Task: estimate the transition-state theory on ωB97M-V//r2SCAN+rVV10 result for tricarbonyl(1,3-cyclohexadiene)ruthenium adsorbed on methylated amorphous SiO₂ as a model for SiOCH, with 2.8 Si–CH₃ nm⁻² and 1.4 OH nm⁻² (1.45 nm² of surface per supercell) (remark: not checked against measurements; one patch of a glass that a learned potential made; the slab may have a lower form).
Answer: Arrhenius Ea for molecular desorption at 250 °C 0.58 eV, lg(k_des/s⁻¹), molecular desorption, T = 150 °C 11.3 and lg(k_des/s⁻¹), molecular desorption, T = 250 °C 12.7

Task: estimate the transition-state theory on rev-vdW-DF2//r2SCAN+rVV10 result for (cyclopentadienyl)tris(dimethylamido)hafnium adsorbed on a full inhibitor layer of benzotriazole (bound by benzotriazole → C6H5N3*; 2.0 per nm²), less one molecule per cell, on clean W(110) (1.48 nm² of surface per supercell) (remark: not checked against measurements; with estimated vibrations).
Answer: Arrhenius Ea for molecular desorption at 250 °C 2.13 eV, lg(k_des/s⁻¹), molecular desorption, T = 150 °C -1.4, lg(k_des/s⁻¹), molecular desorption, T = 250 °C 3.5 and lg(k_des/s⁻¹), molecular desorption, T = 350 °C 6.7

Task: estimate the transition-state theory on rev-vdW-DF2//r2SCAN+rVV10 result for bis(cyclopentadienyl)ruthenium adsorbed on a full inhibitor layer of butanal (bound by butanal → C4H7O* + ½ H2; 3.8 per nm²) on clean Ru(0001) (1.57 nm² of surface per supercell) (remark: not checked against measurements; with estimated vibrations).
Answer: Arrhenius Ea for molecular desorption at 250 °C 0.50 eV, lg(k_des/s⁻¹), molecular desorption, T = 150 °C 10.3, lg(k_des/s⁻¹), molecular desorption, T = 250 °C 11.5 and lg(k_des/s⁻¹), molecular desorption, T = 350 °C 12.2

Task: estimate the transition-state theory on HSE06-D3(BJ)//r2SCAN+rVV10 result for 1,3-dimethylimidazol-2-ylidene adsorbed on amorphous Si₃N₄ surface with 4.3 NH₂ nm⁻² and 4.3 NH nm⁻² (1.16 nm² of surface per supercell) (remark: not checked against measurements; one patch of a glass that a learned potential made; the slab has a lower form).
Answer: Arrhenius Ea for molecular desorption at 250 °C 0.90 eV, lg(k_des/s⁻¹), molecular desorption, T = 150 °C 5.6, lg(k_des/s⁻¹), molecular desorption, T = 250 °C 7.7, lg(k_des/s⁻¹), molecular desorption, T = 350 °C 9.0 and lg(k_des/s⁻¹), molecular desorption, T = 450 °C 10.0

Q: What does transition-state theory on HSE06-D3(BJ)//r2SCAN+rVV10 give for (cyclopentadienyl)tris(dimethylamido)hafnium adsorbed on a full inhibitor layer of trichloro(propyl)silane (bound by Si(nPr)Cl3 + H* → SiC3H7Cl2* + HCl; 2.5 per nm²), less one molecule per cell, on OH-terminated amorphous HfO₂ (6.7 OH nm⁻²) (1.19 nm² of surface per supercell) (remark: not checked against measurements; one patch of a glass that a learned potential made; with estimated vibrations)?
A: The Arrhenius Ea for molecular desorption at 250 °C is 1.14 eV, the lg(k_des/s⁻¹), molecular desorption, T = 150 °C is 5.5, the lg(k_des/s⁻¹), molecular desorption, T = 250 °C is 8.1 and the lg(k_des/s⁻¹), molecular desorption, T = 350 °C is 9.9.

Q: What does transition-state theory on HSE06-D3(BJ)//r2SCAN+rVV10 give for tricarbonyl(cycloheptatriene)molybdenum adsorbed on a full inhibitor layer of acetic acid (bound by AcOH + OH* → C2H3O2* + H2O; 5.4 per nm²) on OH-terminated amorphous Al₂O₃ (7.2 OH nm⁻²) (1.11 nm² of surface per supercell) (remark: not checked against measurements; one patch of a glass that a learned potential made; the reference layer relaxed to a lower form; the slab has a lower form; with estimated vibrations)?
A: The Arrhenius Ea for molecular desorption at 250 °C is 0.61 eV, the lg(k_des/s⁻¹), molecular desorption, T = 150 °C is 10.7, the lg(k_des/s⁻¹), molecular desorption, T = 250 °C is 12.1 and the lg(k_des/s⁻¹), molecular desorption, T = 350 °C is 13.0.

Q: What does transition-state theory on ωB97M-V//r2SCAN+rVV10 give for MoO2Cl2 adsorbed on a full inhibitor layer of ethanol (bound by EtOH + OH* → C2H5O* + H2O; 4.1 per nm²), less one molecule per cell, on OH-terminated amorphous TiO₂ (4.1 OH nm⁻²) (1.46 nm² of surface per supercell) (remark: not checked against measurements; one patch of a glass that a learned potential made; with estimated vibrations)?
A: The Arrhenius Ea for molecular desorption at 400 °C is 1.34 eV, the lg(k_des/s⁻¹), molecular desorption, T = 250 °C is 5.0, the lg(k_des/s⁻¹), molecular desorption, T = 400 °C is 7.9 and the lg(k_des/s⁻¹), molecular desorption, T = 550 °C is 9.7.

Task: estimate the transition-state theory on rev-vdW-DF2//r2SCAN+rVV10 result for MoCl5 adsorbed on a full inhibitor layer of HCOOH (bound by HCOOH → CHO2* + ½ H2; 5.6 per nm²) on clean TiN(100) (1.78 nm² of surface per supercell) (remark: not checked against measurements; each molecule is taken to wait as the bound ion; the adsorbed precursor is ionized, so this holds only at about one per cell; with estimated vibrations).
Answer: Arrhenius Ea for molecular desorption at 400 °C 0.97 eV, lg(k_des/s⁻¹), molecular desorption, T = 250 °C 7.5, lg(k_des/s⁻¹), molecular desorption, T = 400 °C 9.6 and lg(k_des/s⁻¹), molecular desorption, T = 550 °C 10.9